DFT results

r2SCAN+D3(BJ) predicts that Sn3HfSe2S6 in #12 has a ΔH_mix relative to Sn2SeS3 (P-3m1) and Hf2SeS3 (P-3m1) of 50.60 meV atom⁻¹.